We ran DD-PBE0 on HSE06 geometries on a substitutional N impurity neighboring a substitutional Se impurity (NSi–SeSi) in diamond cubic silicon (charge 0, spin 1/2, about C3v symmetry, nucleus: N with 3 Si at 1.83 Å, part of the defect, 4.56 Å from the atom with the most spin) (remark: the cell is far too small for this state; sensitive to the k-mesh) and found that its isotropic ¹⁴N hfcc is 23.3 MHz, its ¹⁴N anisotropic hyperfine constant b (A∥ = a + 2b) is 0.48 MHz, its CQ(¹⁴N) is -3.31 MHz and its Voronoi spin population of the atom is 0.018 electrons.

When the band of the bend of OH bonded to Si (mixed with the motion of the slab's own bonds; the 3rd highest in wavenumber of 3 such; one mode per cell) at the reacting site before the step O-H* + SiMe3(NMe2) → O-SiMe2(NMe2)* + CH4 on amorphous SiO₂ with a surface OH density of 4.1 nm⁻² (1.5 nm² cell) is calculated with rev-vdW-DF2 (remark: such values missed their lab check in r2SCAN+rVV10; one small patch, and a learned potential made the glass; less sure, as it couples to atoms that were held), the wave number (harmonic) is 818 1/cm.

We ran HSE06 hybrid DFT on Y on the Al site neighboring Y on the Al site (YAl–YAl) in alpha-aluminum oxide (charge -1, spin 1/2, about C1 symmetry, nucleus: Y with 7 O at 2.09 to 3.02 Å, part of the defect, 3.25 Å from the atom with the most spin) (remark: hardly checked against measurements for such a metal; the orbital term is left out, and may be large; the isotropic part lacks core polarization) and found that its yttrium-89 principal hyperfine coupling closest to zero is -20.3 MHz, its ⁸⁹Y HFC principal value (middle in magnitude) is -25.2 MHz and its largest-magnitude principal component of A(⁸⁹Y) is -32.4 MHz.

We ran r2SCAN ΔSCF on r2SCAN+rVV10 geometries on a surface Mo atom (bonded to 10 Mo, and to Al of the adsorbate; 0.1 Å below the adsorbate-free surface's top heavy atom) beside intact adsorbed AlMeCl2 on uncovered (110) face of molybdenum (coverage 0.89 per nm²) (remark: its lab check passed, but had no case like this; at best metastable, as a reacted form is lower) and found that its binding energy of the Mo 3d5/2 photoemission line (zero at the Fermi level, calibrated using one measured line) is 227.44 eV, its Mo 3d5/2 core-level shift with respect to the substrate line is -0.46 eV, its initial-state contribution to the substrate-referenced molybdenum 3d5/2 binding-energy shift is -0.41 eV and its final-state term of ΔEB(Mo 3d5/2) relative to the substrate peak is -0.05 eV.